Computed values

Q: What does DD-RSH-CAM give for Br on C's site in 3C-SiC (F-43m)?
A: The Br–Si nearest-neighbour bond length for charge +3 is 2.32 angstrom, the off-centre displacement of the Br atom at charge +3 is 0.00 angstrom, the Br–Si nearest-neighbour bond length for charge +2 is 2.34 angstrom, the off-centre displacement of the Br atom at charge +2 is 0.01 angstrom, the Br–Si nearest-neighbour bond length for charge +1 is 2.36 angstrom and the off-centre displacement of the Br atom at charge +1 is 0.01 angstrom.